- K4Br3Cl in Imm2: DFT (r2SCAN) static dielectric constant 4
- NbRuAs in F-43m, on the lattice of NbRuSb: DFT (r2SCAN) static dielectric constant 42
- In₃Al₂P₅ in I-4m2: DFT (r2SCAN) static dielectric constant 11
- chalcopyrite ZnSiN₂: SOGGA static dielectric constant 10
- KSeAsS in Cc: DFT-PBEsol static dielectric constant 7
- HfSn₂SiO₈ in I-4m2: DFT-PBEsol static dielectric constant 18
- ScAgSe₂ in R3m, +1.5% uniaxial strain along [0001]: DFT (r2SCAN) static dielectric constant 17
- Ba₄SbTe₂Br in I4/mmm: r²SCAN+D3(BJ) (remark: doubtful) static dielectric constant 13
- Na₂PbCdCl₆ in R3: DFT-PBEsol static dielectric constant 10
- Mg3CdSTe3 in R3m: DFT-PBEsol static dielectric constant 9
- CsLiSnBr₄Cl₂ in C2: DFT-PBEsol static dielectric constant 7
- cubic pyrochlore Ca₂Ta₂O₇, -1.5% uniaxial strain along [111]: DFT (r2SCAN) static dielectric constant 64; vs lab value: unstrained Ca2Ta2O7 (monoclinic weberite polytype): static permittivity 22.6 (ceramic, microwave frequency, corrected for porosity)